DFT results

hexagonal Tb-Ni-Cu compound TbNi₃Cu₂(112̄0) slab [P6/mmm], spin-restricted / r²SCAN / surface energy 1.91 J/m²
tetragonal Sr₂CeNb₂N₆ (strontium cerium niobium nitride) [I4/mmm] / HSE / net magnetic moment 0.00 μB per atom
M'-YTaO4 [P2/c], (001) surface, on: anion / r²SCAN / adsorption energy of H on an anion 1.15 eV
tetragonal Ni-Zn-Ga compound NiZnGa [P4₂/mmc] / r²SCAN+rVV10 / net magnetic moment 0.00 μB per atom
cubic Sr₂OsH₆ (strontium osmium hydride) [Fm3̄m] / an optimally tuned hybrid (PBE-based) / tuned share of exact exchange at short range 19.5 % / spread of the Wannier function that it's tuned on 2.39 Å²
tetragonal Hf-Cu compound Hf₃Cu₄ [I4/mmm] / r²SCAN (remark: the magnetic order is undecided) / largest atomic moment 0.13 μB / magnetisation 0.03 T / size of the spin polarisation at Fermi level 2 % / lead of parallel spins over the best other order 0.0 meV per magnetic atom
orthorhombic SbAsSe₃ [Pnma], substitutional C impurity at the As site / the study of a defect in HSE06 (with r²SCAN+rVV10's lattice and size correction) / defect's donor level by HSE06, below the conduction-band bottom 0.11 eV / defect's deepest level by HSE06, from the nearer band edge 0.11 eV
double perovskite Ca₂NiWO₆ / HSE / calculated least direct gap 4.31 eV
monoclinic Cu₁₆Cd₈Si₈TeSe₂₄S₇ [Cm] / r²SCANh / calculated band gap with spin-orbit coupling 1.51 eV / density 5.23 g/cm³ / energy above competing phases 9 meV/atom
cubic Gd-Cu-Au compound GdCu₄Au(111) slab [F4̄3m] / r²SCAN / surface energy 1.46 J/m²
rhombohedral SrHfSb₂ (strontium hafnium antimonide) [R3̄m], (101̄4) face / r²SCAN / work function 3.86 eV
tetragonal CuHg₂AlSe₄ (copper mercury aluminum selenide) [I4̄] / the study of doping limits (r²SCAN, against HSE06's band edges) / n-type doping limit below the conduction-band bottom -0.137 eV / p-type doping limit above the valence-band top 0.26 eV